First-principles data

SrPtIn6 (space group P-6m2) by r2SCAN+rVV10 (remark: with most of the surface rearranged) -> surface energy weighted by Wulff facet area fractions 0.543 J/m2, flatness of the Wulff construction 1, Wadell sphericity of the Wulff polyhedron 0.96, E_f of a 5 nm nanoparticle -0.165 eV atom⁻¹
TiWNi6 (space group P4/mmm) by r2SCAN meta-GGA -> surface energy weighted by Wulff facet area fractions 2.68 J/m2, flatness of the Wulff construction 1.05, crystal elongation from the Wulff construction 1, Wadell sphericity of the Wulff polyhedron 0.95, E_f of a 5 nm nanoparticle 0.001 eV atom⁻¹
orthorhombic HgGaSbTe (space group Pmn21, No. 31) by r2SCAN+rVV10 -> surface energy weighted by Wulff facet area fractions 0.38 J/m2, relative area of the most exposed facet family in the Wulff construction 44 %, flatness of the Wulff construction 1.531, crystal elongation from the Wulff construction 1.21, Wadell sphericity of the Wulff polyhedron 0.88, E_f of a 5 nm nanoparticle -0.093 eV atom⁻¹
Li2SmAu3 (space group P4/mmm) by r2SCAN meta-GGA -> surface energy weighted by Wulff facet area fractions 0.79 J/m2, flatness of the Wulff construction 1, crystal elongation from the Wulff construction 1.06, Wadell sphericity of the Wulff polyhedron 0.96, E_f of a 5 nm nanoparticle -0.521 eV atom⁻¹
wurtz-stannite Li2CdGeS4 by r2SCAN+rVV10 -> surface energy weighted by Wulff facet area fractions 0.50 J/m2, E_f of a 5 nm nanoparticle -0.904 eV atom⁻¹
orthorhombic ordered V5Ge1.5Si1.5 (space group Fmm2, No. 42) by r2SCAN meta-GGA -> surface energy weighted by Wulff facet area fractions 2.276 J/m2, relative area of the most exposed facet family in the Wulff construction 30 %, flatness of the Wulff construction 1.13, crystal elongation from the Wulff construction 1, Wadell sphericity of the Wulff polyhedron 0.97, E_f of a 5 nm nanoparticle -0.304 eV atom⁻¹
orthorhombic Y3Si4 (space group Immm, No. 71) by r2SCAN meta-GGA -> surface energy weighted by Wulff facet area fractions 1.102 J/m2, flatness of the Wulff construction 1.14, crystal elongation from the Wulff construction 1.03, Wadell sphericity of the Wulff polyhedron 0.93, E_f of a 5 nm nanoparticle -0.617 eV atom⁻¹
orthorhombic GaSbO4 (space group Cmmm, No. 65) by r2SCAN meta-GGA -> surface energy weighted by Wulff facet area fractions 1.17 J/m2, relative area of the most exposed facet family in the Wulff construction 52 %, flatness of the Wulff construction 2.405, crystal elongation from the Wulff construction 1.14, Wadell sphericity of the Wulff polyhedron 0.80, E_f of a 5 nm nanoparticle -1.676 eV atom⁻¹
trigonal ZrFe3 (space group P3m1, No. 156) by r2SCAN meta-GGA -> surface energy weighted by Wulff facet area fractions 2.37 J/m2, relative area of the most exposed facet family in the Wulff construction 27 %, flatness of the Wulff construction 1, crystal elongation from the Wulff construction 1, Wadell sphericity of the Wulff polyhedron 0.98, E_f of a 5 nm nanoparticle 0.122 eV atom⁻¹
alpha-MnMoO4 by r2SCAN+U -> surface energy weighted by Wulff facet area fractions 0.30 J/m2, relative area of the most exposed facet family in the Wulff construction 74 %, flatness of the Wulff construction 1.03, crystal elongation from the Wulff construction 1.672, Wadell sphericity of the Wulff polyhedron 0.79, E_f of a 5 nm nanoparticle -2.009 eV atom⁻¹
trigonal Nb4W2Mo3 (space group P-3m1, No. 164) by r2SCAN meta-GGA -> surface energy weighted by Wulff facet area fractions 2.99 J/m2, E_f of a 5 nm nanoparticle 0.272 eV atom⁻¹
orthorhombic YGa (space group Cmcm, No. 63) by DFT (PBEsol) -> surface energy weighted by Wulff facet area fractions 1.13 J/m2, relative area of the most exposed facet family in the Wulff construction 49 %, flatness of the Wulff construction 1.236, crystal elongation from the Wulff construction 1.06, Wadell sphericity of the Wulff polyhedron 0.89, E_f of a 5 nm nanoparticle -0.479 eV atom⁻¹
CoAl6Sn2 (space group P-62m) by DFT (PBEsol) -> surface energy weighted by Wulff facet area fractions 0.836 J/m2, relative area of the most exposed facet family in the Wulff construction 54 %, flatness of the Wulff construction 1, crystal elongation from the Wulff construction 1.23, Wadell sphericity of the Wulff polyhedron 0.93, E_f of a 5 nm nanoparticle 0.012 eV atom⁻¹
rhombohedral NbBe3 (space group R-3m, No. 166), face: (0 0 1) by r2SCAN meta-GGA -> surface energy weighted by Wulff facet area fractions 2.82 J/m2, relative area of the most exposed facet family in the Wulff construction 24 %, flatness of the Wulff construction 1, crystal elongation from the Wulff construction 1.03, Wadell sphericity of the Wulff polyhedron 0.97, E_f of a 5 nm nanoparticle -0.030 eV atom⁻¹
monoclinic Sc2GeTe4 (space group C2/m, No. 12) by DFT (PBEsol) -> surface energy weighted by Wulff facet area fractions 0.28 J/m2, relative area of the most exposed facet family in the Wulff construction 47 %, flatness of the Wulff construction 1.925, crystal elongation from the Wulff construction 1.31, Wadell sphericity of the Wulff polyhedron 0.78, E_f of a 5 nm nanoparticle -0.793 eV atom⁻¹
trigonal Sn3Te2Se (space group P-3m1, No. 164) by DFT (PBEsol) -> surface energy weighted by Wulff facet area fractions 0.27 J/m2, flatness of the Wulff construction 1.02, crystal elongation from the Wulff construction 1, Wadell sphericity of the Wulff polyhedron 0.87, E_f of a 5 nm nanoparticle -0.258 eV atom⁻¹
hexagonal PrIr3B2 (space group P6/mmm, No. 191), face: (0 0 1) by DFT (PBEsol) -> surface energy weighted by Wulff facet area fractions 2.01 J/m2, relative area of the most exposed facet family in the Wulff construction 32 %, flatness of the Wulff construction 1.28, crystal elongation from the Wulff construction 1, Wadell sphericity of the Wulff polyhedron 0.95, E_f of a 5 nm nanoparticle -0.406 eV atom⁻¹
Sc3GeTe2 (space group P-3m1) by r2SCAN+rVV10 -> surface energy weighted by Wulff facet area fractions 0.75 J/m2, relative area of the most exposed facet family in the Wulff construction 93 %, flatness of the Wulff construction 1.014, crystal elongation from the Wulff construction 1, Wadell sphericity of the Wulff polyhedron 0.82, E_f of a 5 nm nanoparticle -1.083 eV atom⁻¹
chalcopyrite AgGaTe2, face: (0 0 1) by r2SCAN meta-GGA -> surface energy weighted by Wulff facet area fractions 0.30 J/m2, relative area of the most exposed facet family in the Wulff construction 44 %, flatness of the Wulff construction 1, crystal elongation from the Wulff construction 1.16, Wadell sphericity of the Wulff polyhedron 0.92, E_f of a 5 nm nanoparticle -0.265 eV atom⁻¹
hexagonal Sb2Te (space group P-3m1) by r2SCAN+rVV10 -> surface energy weighted by Wulff facet area fractions 0.35 J/m2, relative area of the most exposed facet family in the Wulff construction 46 %, flatness of the Wulff construction 2.11, crystal elongation from the Wulff construction 1, Wadell sphericity of the Wulff polyhedron 0.82, E_f of a 5 nm nanoparticle 0.034 eV atom⁻¹
rhombohedral Al6C3N2 (space group R-3m, No. 166) by r2SCAN meta-GGA -> surface energy weighted by Wulff facet area fractions 1.32 J/m2, relative area of the most exposed facet family in the Wulff construction 53 %, flatness of the Wulff construction 1.61, crystal elongation from the Wulff construction 1, Wadell sphericity of the Wulff polyhedron 0.81, E_f of a 5 nm nanoparticle -0.544 eV atom⁻¹
MnPd6Bi (space group Fm-3m) by r2SCAN meta-GGA -> surface energy weighted by Wulff facet area fractions 1.302 J/m2, flatness of the Wulff construction 1, crystal elongation from the Wulff construction 1, Wadell sphericity of the Wulff polyhedron 0.94, E_f of a 5 nm nanoparticle -0.135 eV atom⁻¹
La2SnSb (space group R-3m) by r2SCAN+rVV10 -> surface energy weighted by Wulff facet area fractions 0.66 J/m2, relative area of the most exposed facet family in the Wulff construction 77 %, flatness of the Wulff construction 1, crystal elongation from the Wulff construction 1.14, Wadell sphericity of the Wulff polyhedron 0.87, E_f of a 5 nm nanoparticle -0.895 eV atom⁻¹
HfO2 (space group P42/nmc) by r2SCAN meta-GGA -> surface energy weighted by Wulff facet area fractions 1.34 J/m2, relative area of the most exposed facet family in the Wulff construction 43 %, flatness of the Wulff construction 1.26, crystal elongation from the Wulff construction 1, Wadell sphericity of the Wulff polyhedron 0.909, E_f of a 5 nm nanoparticle -3.632 eV atom⁻¹